compound & space group & system & theory & remark & result \\
\hline
Ga$_5$Si & #189 & using the Al$_5$Si cell parameters & rev-vdW-DF2 & - & mean density of states in a window of roughly ±0.2 eV centred on E$_F$ 0.398 states/eV per atom \\
La2SeF2Cl2 & R-3m & -2.4% uniaxial strain along [1-100] & rVV10 & - & lowest optical phonon frequency at Γ (imaginary shown as negative) 53.77 cm-1 \\
FePdPt$_2$ & #123 & - & PET-OMat-S (machine-learned potential) & - & B$_0$ 183 GPa \\
TiRuPtAl & #216 & - & r2SCAN meta-GGA & - & theoretical density 10.69 g/cc; average distance from each atom to its closest neighbor 2.655 Å; a 6.132 Å; avg. NN distance at the Pt site (8 neighbors) 2.655 Å \\
zinc metavanadate & #5 & - & DFT (PBEsol) & - & heat of formation -2.17 eV atom⁻¹ \\
ordered Ga$_{0.5}$Al$_{0.5}$N & #25 & - & HSE06 hybrid DFT & - & computed band-gap energy 3.91 eV \\
LaNiGa5 & P4/mmm & - & r2SCAN meta-GGA & - & theoretical density 6.926 g/cc; average distance from each atom to its closest neighbor 2.669 Å; a 4.326 Å; lattice constant c 6.998 Å; avg. NN distance at the Ni site (8 neighbors) 2.514 Å \\
ordered Co$_5$Si$_{0.5}$Ge$_{0.5}$ & #12 & - & AM05 & doubtful: it includes the strain energy of another functional's geometry & mixing enthalpy with respect to Cmmm Co$_5$Ge and Cmmm Co$_5$Si 3.345 meV atom⁻¹ \\
HfNb$_3$PdIn & #1 & - & r2SCAN meta-GGA & - & B$_0$ 148 GPa \\
ScAuAg & #107 & +1% [110] uniaxial strain & r2SCAN meta-GGA & - & average volume per atom 18.5 Å^3/atom \\
Cd$_2$HgSSe$_2$ & #156 & - & LAK & - & electron effective mass 0.08 m_0 \\
AuRh & #187 & - & r2SCAN meta-GGA & - & magnetic moment per atom 0.51 μB/atom \\